r2SCAN with a full core hole predicts that an O atom (neighbours Ga at 1.80 Å (which has 4 O), Ga at 1.92 Å (6 O), Zn at 1.95 Å (4 O)) in a-Ga-Zn-O (cation ratio Ga:Zn = 5:1) (defect-free, melt-quenched sample 7, broadened by 1 eV, energy scale aligned to the experimental peak of ZnO) (remark: such values missed their lab check; a learned potential made the glass) has an onset energy of the oxygen K-edge NEXAFS spectrum at the 0.25 Mb level of 532.58 eV, a center of mass of the O K-edge XAS spectrum between 528 and 548 eV of 539.03 eV, a photon energy of the 1st of 3 absorption maxima at the oxygen K edge of 535.5 eV, an E_peak (O K-edge XAS, 2nd of 3 peaks) of 538.4 eV and an energy of the 3rd of 3 peaks in the O K-edge XAS spectrum of 545.2 eV.
r2SCAN with half a core hole predicts that an O atom (neighbours Zn at 2.09 Å (which has 5 O), In at 2.13 Å (5 O), In at 2.18 Å (6 O), In at 2.19 Å (6 O)) in a-In-Zn-O (cation ratio In:Zn = 2:1) (quenched configuration 3, free of defects, after an energy-lowering rearrangement, broadening width 1 eV, measured ZnO peak used as the energy calibration standard) (remark: such values missed their lab check; a learned potential made the glass) has an onset energy of the oxygen K-edge NEXAFS spectrum at the 0.25 Mb level of 531.46 eV, a center of mass of the O K-edge XAS spectrum between 528 and 548 eV of 538.49 eV, a photon energy of the 1st of 3 absorption maxima at the oxygen K edge of 533.3 eV, an E_peak (O K-edge XAS, 2nd of 3 peaks) of 535.8 eV and an energy of the 3rd of 3 peaks in the O K-edge XAS spectrum of 546.5 eV.
r2SCAN with half a core hole predicts that an O atom (neighbours Ga at 1.78 Å (which has 4 O), Ga at 1.79 Å (5 O)) in non-crystalline InGaZnO4 formed by cooling at 270 kelvin per picosecond (quenched configuration 6, free of defects, after an energy-lowering rearrangement, broadening width 1 eV, measured ZnO peak used as the energy calibration standard) (remark: such values missed their lab check; a learned potential made the glass) has an onset energy of the oxygen K-edge NEXAFS spectrum at the 0.25 Mb level of 532.10 eV, a center of mass of the O K-edge XAS spectrum between 528 and 548 eV of 538.84 eV, a photon energy of the 1st of 2 absorption maxima at the oxygen K edge of 535.5 eV and an E_peak (O K-edge XAS, 2nd of 2 peaks) of 537.6 eV.
r2SCAN with a full core hole gives an O atom (neighbours In at 2.08 Å (which has 5 O), In at 2.22 Å (5 O), In at 2.25 Å (5 O), In at 2.36 Å (6 O)) in non-crystalline In–Ga–Zn oxide with [In]:[Ga]:[Zn] = 10:1:1 (defect-free, melt-quenched sample 5, broadened by 1 eV, energy scale aligned to the experimental peak of ZnO) (remark: such values missed their lab check; a learned potential made the glass) an onset energy of the oxygen K-edge NEXAFS spectrum at the 0.25 Mb level of 531.36 eV, a center of mass of the O K-edge XAS spectrum between 528 and 548 eV of 538.07 eV, a photon energy of the 1st of 3 absorption maxima at the oxygen K edge of 533.3 eV, an E_peak (O K-edge XAS, 2nd of 3 peaks) of 536.9 eV and an energy of the 3rd of 3 peaks in the O K-edge XAS spectrum of 540.2 eV.
r2SCAN with a full core hole predicts that an O atom (of a hydroxyl; neighbours Ga at 1.88 Å (which has 4 O), In at 2.14 Å (5 O); H at 1.007 Å; 1.01 Å from the defect) at interstitial H (charge +1; as a hydroxyl; nearest metals Ga at 2.4 Å, In at 2.7 Å, In at 2.7 Å, Ga at 3.0 Å and Zn at 3.3 Å) in non-crystalline In–Ga–Zn oxide with [In]:[Ga]:[Zn] = 1:3:2 (broadening of 1 eV, energy axis shifted so the ZnO peak matches experiment) (remark: such values missed their lab check; a learned potential made the glass) has an onset energy of the oxygen K-edge NEXAFS spectrum at the 0.25 Mb level of 533.45 eV, a center of mass of the O K-edge XAS spectrum between 528 and 548 eV of 539.72 eV, a photon energy of the 1st of 3 absorption maxima at the oxygen K edge of 534.5 eV, an E_peak (O K-edge XAS, 2nd of 3 peaks) of 537.7 eV and an energy of the 3rd of 3 peaks in the O K-edge XAS spectrum of 539.6 eV.
r2SCAN with a full core hole gives an O atom (neighbours Ga at 1.86 Å (which has 4 O), In at 2.09 Å (5 O), In at 2.12 Å (6 O)) in a-In-Ga-O (cation ratio In:Ga = 1:1) (defect-free, melt-quenched sample 8, broadened by 1 eV, energy scale aligned to the experimental peak of ZnO) (remark: such values missed their lab check; a learned potential made the glass) an onset energy of the oxygen K-edge NEXAFS spectrum at the 0.25 Mb level of 532.12 eV, a center of mass of the O K-edge XAS spectrum between 528 and 548 eV of 538.60 eV, a photon energy of the 1st of 4 absorption maxima at the oxygen K edge of 533.9 eV, an E_peak (O K-edge XAS, 2nd of 4 peaks) of 538.1 eV, an energy of the 3rd of 4 peaks in the O K-edge XAS spectrum of 543.2 eV and an O K-edge XAS peak position (4th of 4 peaks) of 547.3 eV.
LAK with a full core hole on r2SCAN geometries gives an O atom (of a hydroxyl; neighbours Ga at 1.88 Å (which has 4 O), Zn at 2.02 Å (4 O); H at 0.980 Å; 0.98 Å from the defect) at interstitial H (charge +1; as a hydroxyl; nearest metals Ga at 2.4 Å, Zn at 2.4 Å, Ga at 2.6 Å, Ga at 3.1 Å and Ga at 3.3 Å) in a-Ga-Zn-O (cation ratio Ga:Zn = 2:1) (broadening of 1 eV, energy axis shifted so the ZnO peak matches experiment) (remark: such values missed their lab check; a learned potential made the glass) an onset energy of the oxygen K-edge NEXAFS spectrum at the 0.25 Mb level of 533.83 eV, a center of mass of the O K-edge XAS spectrum between 528 and 548 eV of 539.55 eV, a photon energy of the 1st of 4 absorption maxima at the oxygen K edge of 535.3 eV, an E_peak (O K-edge XAS, 2nd of 4 peaks) of 537.7 eV, an energy of the 3rd of 4 peaks in the O K-edge XAS spectrum of 540.2 eV and an O K-edge XAS peak position (4th of 4 peaks) of 543.2 eV.
LAK with a full core hole on r2SCAN geometries gives an O atom (neighbours Ga at 1.85 Å (which has 4 O), Zn at 1.92 Å (5 O), In at 2.04 Å (5 O); 3.28 Å from the defect) at an O vacancy (charge 0; the missing O was bonded to 1 In, 1 Ga and 2 Zn; nearest metals Ga at 1.6 Å, In at 1.6 Å, Zn at 2.7 Å, Zn at 2.9 Å and Ga at 3.1 Å) in non-crystalline In–Ga–Zn oxide with [In]:[Ga]:[Zn] = 1:1:2 (broadening of 1 eV, energy axis shifted so the ZnO peak matches experiment) (remark: such values missed their lab check; a learned potential made the glass) an onset energy of the oxygen K-edge NEXAFS spectrum at the 0.25 Mb level of 531.56 eV, a center of mass of the O K-edge XAS spectrum between 528 and 548 eV of 538.76 eV, a photon energy of the 1st of 4 absorption maxima at the oxygen K edge of 532.6 eV, an E_peak (O K-edge XAS, 2nd of 4 peaks) of 537.3 eV, an energy of the 3rd of 4 peaks in the O K-edge XAS spectrum of 541.3 eV and an O K-edge XAS peak position (4th of 4 peaks) of 545.8 eV.
r2SCAN with a full core hole gives an O atom (neighbours In at 2.04 Å (which has 4 O), In at 2.16 Å (5 O), In at 2.17 Å (6 O)) in non-crystalline In–Ga–Zn oxide with [In]:[Ga]:[Zn] = 2:1:1 (defect-free, melt-quenched sample 7, broadened by 1 eV, energy scale aligned to the experimental peak of ZnO) (remark: such values missed their lab check; a learned potential made the glass) an onset energy of the oxygen K-edge NEXAFS spectrum at the 0.25 Mb level of 530.88 eV, a center of mass of the O K-edge XAS spectrum between 528 and 548 eV of 538.16 eV, a photon energy of the 1st of 4 absorption maxima at the oxygen K edge of 533.7 eV, an E_peak (O K-edge XAS, 2nd of 4 peaks) of 536.5 eV, an energy of the 3rd of 4 peaks in the O K-edge XAS spectrum of 539.5 eV and an O K-edge XAS peak position (4th of 4 peaks) of 544.8 eV.
r2SCAN with a full core hole predicts that an O atom (neighbours Ga at 1.84 Å (which has 4 O), Zn at 2.00 Å (4 O), In at 2.25 Å (6 O)) in non-crystalline In–Ga–Zn oxide with [In]:[Ga]:[Zn] = 3:1:2 (defect-free, melt-quenched sample 5, broadened by 1 eV, energy scale aligned to the experimental peak of ZnO) (remark: such values missed their lab check; a learned potential made the glass) has an onset energy of the oxygen K-edge NEXAFS spectrum at the 0.25 Mb level of 531.92 eV, a center of mass of the O K-edge XAS spectrum between 528 and 548 eV of 538.33 eV, a photon energy of the 1st of 2 absorption maxima at the oxygen K edge of 533.9 eV and an E_peak (O K-edge XAS, 2nd of 2 peaks) of 541.4 eV.
LAK with a full core hole on r2SCAN geometries predicts that an O atom (neighbours Zn at 1.90 Å (which has 3 O), Zn at 1.91 Å (3 O), Zn at 1.98 Å (5 O), In at 2.23 Å (5 O); 3.08 Å from the defect) at an O vacancy (charge +2; the missing O was bonded to 4 Zn; nearest metals Zn at 2.5 Å, Zn at 2.6 Å, Zn at 2.6 Å, Zn at 2.9 Å and Zn at 3.0 Å) in non-crystalline In–Ga–Zn oxide with [In]:[Ga]:[Zn] = 5:1:6 (broadening of 1 eV, energy axis shifted so the ZnO peak matches experiment) (remark: such values missed their lab check; a learned potential made the glass) has an onset energy of the oxygen K-edge NEXAFS spectrum at the 0.25 Mb level of 531.42 eV, a center of mass of the O K-edge XAS spectrum between 528 and 548 eV of 538.93 eV, a photon energy of the 1st of 4 absorption maxima at the oxygen K edge of 532.4 eV, an E_peak (O K-edge XAS, 2nd of 4 peaks) of 536.5 eV, an energy of the 3rd of 4 peaks in the O K-edge XAS spectrum of 539.7 eV and an O K-edge XAS peak position (4th of 4 peaks) of 544.5 eV.
r2SCAN with a full core hole gives an O atom (neighbours Ga at 1.88 Å (which has 4 O), Ga at 1.90 Å (4 O), Zn at 2.04 Å (4 O), In at 2.29 Å (5 O)) in non-crystalline In–Ga–Zn oxide with [In]:[Ga]:[Zn] = 2:1:2 (defect-free, melt-quenched sample 5, broadened by 1 eV, energy scale aligned to the experimental peak of ZnO) (remark: such values missed their lab check; a learned potential made the glass) an onset energy of the oxygen K-edge NEXAFS spectrum at the 0.25 Mb level of 532.90 eV, a center of mass of the O K-edge XAS spectrum between 528 and 548 eV of 538.88 eV, a photon energy of the 1st of 2 absorption maxima at the oxygen K edge of 535.5 eV and an E_peak (O K-edge XAS, 2nd of 2 peaks) of 537.5 eV.
LAK with a full core hole on r2SCAN geometries predicts that an O atom (neighbours In at 2.07 Å (which has 5 O), In at 2.10 Å (5 O), In at 2.18 Å (5 O), In at 2.46 Å (6 O)) in non-crystalline In–Ga–Zn oxide with [In]:[Ga]:[Zn] = 5:1:3 (defect-free, melt-quenched sample 5, broadened by 1 eV, energy scale aligned to the experimental peak of ZnO) (remark: such values missed their lab check; a learned potential made the glass) has an onset energy of the oxygen K-edge NEXAFS spectrum at the 0.25 Mb level of 531.40 eV, a center of mass of the O K-edge XAS spectrum between 528 and 548 eV of 538.25 eV, a photon energy of the 1st of 2 absorption maxima at the oxygen K edge of 533.0 eV and an E_peak (O K-edge XAS, 2nd of 2 peaks) of 537.4 eV.
r2SCAN with a full core hole predicts that an O atom (neighbours Ga at 1.85 Å (which has 5 O), In at 2.05 Å (5 O), In at 2.12 Å (5 O); 2.39 Å from the defect) at an O vacancy (charge +2; the missing O was bonded to 3 In and 1 Ga; nearest metals In at 2.2 Å, Ga at 2.2 Å, In at 2.3 Å, In at 2.5 Å and In at 3.3 Å) in amorphous In-Ga oxide (In:Ga = 3:1) (1 eV broadening, energy scale calibrated to ZnO's measured peak) (remark: such values missed their lab check; a learned potential made the glass; the structure isn't a minimum in HSE06) has an onset energy of the oxygen K-edge NEXAFS spectrum at the 0.25 Mb level of 531.60 eV, a center of mass of the O K-edge XAS spectrum between 528 and 548 eV of 539.06 eV, a photon energy of the 1st of 5 absorption maxima at the oxygen K edge of 533.5 eV, an E_peak (O K-edge XAS, 2nd of 5 peaks) of 536.9 eV, an energy of the 3rd of 5 peaks in the O K-edge XAS spectrum of 538.7 eV and an O K-edge XAS peak position (4th of 5 peaks) of 542.3 eV.
r2SCAN with half a core hole gives an O atom (of a hydroxyl; neighbours Ga at 1.95 Å (which has 5 O), Ga at 2.06 Å (5 O), In at 2.39 Å (6 O); H at 0.973 Å; 0.97 Å from the defect) at interstitial H (charge +1; as a hydroxyl; nearest metals Ga at 2.3 Å, Ga at 2.4 Å, In at 2.8 Å, Ga at 3.0 Å and Ga at 3.0 Å) in a-In-Ga-O (cation ratio In:Ga = 1:2) (broadening of 1 eV, energy axis shifted so the ZnO peak matches experiment) (remark: such values missed their lab check; a learned potential made the glass) an onset energy of the oxygen K-edge NEXAFS spectrum at the 0.25 Mb level of 534.51 eV, a center of mass of the O K-edge XAS spectrum between 528 and 548 eV of 540.40 eV, a photon energy of the 1st of 3 absorption maxima at the oxygen K edge of 537.5 eV, an E_peak (O K-edge XAS, 2nd of 3 peaks) of 539.1 eV and an energy of the 3rd of 3 peaks in the O K-edge XAS spectrum of 540.4 eV.
LAK with a full core hole on r2SCAN geometries predicts that an O atom (neighbours Ga at 1.88 Å (which has 4 O), Ga at 1.96 Å (5 O), Ga at 2.02 Å (5 O); 2.61 Å from the defect) at an O vacancy (charge +2; the missing O was bonded to 1 In and 2 Ga; nearest metals In at 1.8 Å, Ga at 2.2 Å, Ga at 2.5 Å, In at 3.2 Å and Ga at 3.5 Å) in amorphous In-Ga-Zn oxide (In:Ga:Zn = 1:4:1) (1 eV broadening, energy scale calibrated to ZnO's measured peak) (remark: such values missed their lab check; a learned potential made the glass; includes a lasting rearrangement of the glass) has an onset energy of the oxygen K-edge NEXAFS spectrum at the 0.25 Mb level of 532.07 eV, a center of mass of the O K-edge XAS spectrum between 528 and 548 eV of 538.40 eV, a photon energy of the 1st of 4 absorption maxima at the oxygen K edge of 533.9 eV, an E_peak (O K-edge XAS, 2nd of 4 peaks) of 536.3 eV, an energy of the 3rd of 4 peaks in the O K-edge XAS spectrum of 538.4 eV and an O K-edge XAS peak position (4th of 4 peaks) of 541.3 eV.
r2SCAN with a full core hole predicts that an O atom (neighbours Ga at 1.89 Å (which has 4 O), Ga at 1.90 Å (4 O), Zn at 1.97 Å (4 O)) in a-Ga-Zn-O (cation ratio Ga:Zn = 1:2) (defect-free, melt-quenched sample 5, broadened by 1 eV, energy scale aligned to the experimental peak of ZnO) (remark: such values missed their lab check; a learned potential made the glass) has an onset energy of the oxygen K-edge NEXAFS spectrum at the 0.25 Mb level of 532.53 eV, a center of mass of the O K-edge XAS spectrum between 528 and 548 eV of 538.63 eV, a photon energy of the 1st of 3 absorption maxima at the oxygen K edge of 535.6 eV, an E_peak (O K-edge XAS, 2nd of 3 peaks) of 539.4 eV and an energy of the 3rd of 3 peaks in the O K-edge XAS spectrum of 541.6 eV.
r2SCAN with a full core hole predicts that an O atom (neighbours Ga at 1.85 Å (which has 4 O), In at 2.14 Å (5 O), In at 2.32 Å (6 O), In at 2.33 Å (6 O)) in a-In-Ga-O (cation ratio In:Ga = 2:1) (defect-free, melt-quenched sample 6, broadened by 1 eV, energy scale aligned to the experimental peak of ZnO) (remark: such values missed their lab check; a learned potential made the glass) has an onset energy of the oxygen K-edge NEXAFS spectrum at the 0.25 Mb level of 532.01 eV, a center of mass of the O K-edge XAS spectrum between 528 and 548 eV of 538.50 eV, a photon energy of the 1st of 2 absorption maxima at the oxygen K edge of 533.4 eV and an E_peak (O K-edge XAS, 2nd of 2 peaks) of 538.9 eV.
r2SCAN with a full core hole predicts that an O atom (neighbours Ga at 1.91 Å (which has 4 O), Ga at 1.92 Å (4 O), Zn at 1.98 Å (4 O), Zn at 2.25 Å (4 O)) in a-Ga-Zn-O (cation ratio Ga:Zn = 1:1) (defect-free, melt-quenched sample 2, broadened by 1 eV, energy scale aligned to the experimental peak of ZnO) (remark: such values missed their lab check; a learned potential made the glass) has an onset energy of the oxygen K-edge NEXAFS spectrum at the 0.25 Mb level of 533.13 eV, a center of mass of the O K-edge XAS spectrum between 528 and 548 eV of 538.62 eV and a X-ray energy at which the O K-edge absorption has its only peak of 534.9 eV.
LAK with a full core hole on r2SCAN geometries gives an O atom (neighbours Zn at 1.97 Å (which has 4 O), Zn at 1.97 Å (4 O), In at 2.20 Å (6 O), In at 2.37 Å (6 O)) in non-crystalline In–Ga–Zn oxide with [In]:[Ga]:[Zn] = 1:3:6 (defect-free, melt-quenched sample 6, broadened by 1 eV, energy scale aligned to the experimental peak of ZnO) (remark: such values missed their lab check; a learned potential made the glass) an onset energy of the oxygen K-edge NEXAFS spectrum at the 0.25 Mb level of 531.87 eV, a center of mass of the O K-edge XAS spectrum between 528 and 548 eV of 538.06 eV, a photon energy of the 1st of 2 absorption maxima at the oxygen K edge of 533.5 eV and an E_peak (O K-edge XAS, 2nd of 2 peaks) of 537.4 eV.
LAK with a full core hole on r2SCAN geometries gives an O atom (neighbours In at 2.06 Å (which has 5 O), In at 2.12 Å (6 O), In at 2.17 Å (7 O)) in non-crystalline In–Ga–Zn oxide with [In]:[Ga]:[Zn] = 3:1:1 (defect-free, melt-quenched sample 7, broadened by 1 eV, energy scale aligned to the experimental peak of ZnO) (remark: such values missed their lab check; a learned potential made the glass) an onset energy of the oxygen K-edge NEXAFS spectrum at the 0.25 Mb level of 531.42 eV, a center of mass of the O K-edge XAS spectrum between 528 and 548 eV of 538.35 eV, a photon energy of the 1st of 3 absorption maxima at the oxygen K edge of 533.1 eV, an E_peak (O K-edge XAS, 2nd of 3 peaks) of 537.2 eV and an energy of the 3rd of 3 peaks in the O K-edge XAS spectrum of 540.9 eV.
LAK with a full core hole on r2SCAN geometries gives an O atom (neighbours Ga at 1.85 Å (which has 4 O), In at 2.19 Å (6 O), In at 2.22 Å (4 O); 3.24 Å from the defect) at an O vacancy (charge 0; the missing O was bonded to 3 In and 1 Zn; nearest metals In at 1.9 Å, Zn at 1.9 Å, In at 2.1 Å, In at 3.2 Å and Zn at 3.5 Å) in amorphous In-Ga-Zn oxide (In:Ga:Zn = 3:2:1) (1 eV broadening, energy scale calibrated to ZnO's measured peak) (remark: such values missed their lab check; a learned potential made the glass; it may ionize in a larger cell) an onset energy of the oxygen K-edge NEXAFS spectrum at the 0.25 Mb level of 531.59 eV, a center of mass of the O K-edge XAS spectrum between 528 and 548 eV of 538.08 eV, a photon energy of the 1st of 3 absorption maxima at the oxygen K edge of 533.7 eV, an E_peak (O K-edge XAS, 2nd of 3 peaks) of 535.4 eV and an energy of the 3rd of 3 peaks in the O K-edge XAS spectrum of 544.5 eV.
r2SCAN with half a core hole predicts that an O atom (neighbours Ga at 1.83 Å (which has 4 O), Zn at 1.95 Å (4 O), Zn at 2.04 Å (4 O), Zn at 2.10 Å (5 O)) in a-Ga-Zn-O (cation ratio Ga:Zn = 1:5) (defect-free, melt-quenched sample 2, broadened by 1 eV, energy scale aligned to the experimental peak of ZnO) (remark: such values missed their lab check; a learned potential made the glass) has an onset energy of the oxygen K-edge NEXAFS spectrum at the 0.25 Mb level of 532.23 eV, a center of mass of the O K-edge XAS spectrum between 528 and 548 eV of 539.40 eV, a photon energy of the 1st of 5 absorption maxima at the oxygen K edge of 535.4 eV, an E_peak (O K-edge XAS, 2nd of 5 peaks) of 537.0 eV, an energy of the 3rd of 5 peaks in the O K-edge XAS spectrum of 538.3 eV and an O K-edge XAS peak position (4th of 5 peaks) of 542.5 eV.
r2SCAN with a full core hole predicts that an O atom (neighbours Ga at 1.85 Å (which has 4 O), Zn at 1.91 Å (4 O), In at 2.18 Å (6 O)) in non-crystalline In–Ga–Zn oxide with [In]:[Ga]:[Zn] = 1:2:1 (defect-free, melt-quenched sample 8, broadened by 1 eV, energy scale aligned to the experimental peak of ZnO) (remark: such values missed their lab check; a learned potential made the glass) has an onset energy of the oxygen K-edge NEXAFS spectrum at the 0.25 Mb level of 532.05 eV, a center of mass of the O K-edge XAS spectrum between 528 and 548 eV of 538.17 eV, a photon energy of the 1st of 3 absorption maxima at the oxygen K edge of 534.5 eV, an E_peak (O K-edge XAS, 2nd of 3 peaks) of 537.5 eV and an energy of the 3rd of 3 peaks in the O K-edge XAS spectrum of 540.9 eV.